Computed values

rev-vdW-DF2 run on CH₃CHI on the (111) surface of rhodium precovered with 3.0 CH₂CHCH₂ species per nm², simulation cell of 1.01 nm² in the surface plane (remark: the layer rearranges into a higher form than its reference, and a lower one may exist; an adsorbed state may be short-lived) finished: net Bader charge on the adsorbate = -0.01 e, work function change on adsorption = -0.22 eV, highest harmonic wavenumber of the adsorbate = 2986 cm-1
rev-vdW-DF2 run on adsorbed H₂ on Ir(111) bearing 2.5 preadsorbed 1,1,1,5,5,5-hexafluoroacetylacetonate (hfac) groups per nm², 1.61 nm² cell, hfac: hexafluoroacetylacetonate (remark: an adsorbed state may be short-lived; only a state on top of the layer, and a chemisorbed one may have been missed; it may split as it lands) finished: net Bader charge on the adsorbate = 0.01 e, work function change on adsorption = 0.00 eV, highest harmonic wavenumber of the adsorbate = 4300 cm-1
rev-vdW-DF2 run on OH/Mo(321) with 1.2 preadsorbed C6H5C2H5 per nm², 1.67 nm² cell, PhEt: ethylbenzene finished: net Bader charge on the adsorbate = -0.63 e, work function change on adsorption = -0.09 eV, highest harmonic wavenumber of the adsorbate = 3632 cm-1
rev-vdW-DF2 run on adsorbed Cl atom on the Si-terminated CoSi₂(111) surface precovered with 5.4 Co atoms/nm², simulation cell of 1.12 nm² in the surface plane finished: net Bader charge on the adsorbate = -0.51 e, work function change on adsorption = 0.25 eV, highest harmonic wavenumber of the adsorbate = 198 cm-1